| compound | system | functional | remark | result |
|---|---|---|---|---|
| reaction Rh(Me-amd)(CO)2* → Rh(CO)2* + Me-amd* on Rh(111) precovered with 15.9 Zn per nm² | 1.57 nm² cell, Me-amd: N,N'-dimethylacetamidinate | rev-vdW-DF2 | this method missed its lab check on clean surfaces' barriers; the saddle is mainly another motion than the bond's breaking | forward barrier E_a,fwd, referenced to the adsorbed reactant 0.20 eV; E_TS − E(gas-phase reactant) -1.12 eV; ΔE_TS relative to the clean surface (gas-phase reference for both) 2.17 eV |
| reaction IrCp(CO)2* → Ir(CO)2* + (Cp)* on Ir(211) precovered with 7.7 NH per nm² | supercell area of 1.82 nm² | optB88-vdW//rev-vdW-DF2 | the same calculation in rev-vdW-DF2 missed its lab check on clean surfaces' barriers; the barrier may be too high, as the path starts above the reactants' lowest state | forward barrier E_a,fwd, referenced to the adsorbed reactant 0.54 eV; E_TS − E(gas-phase reactant) -2.20 eV |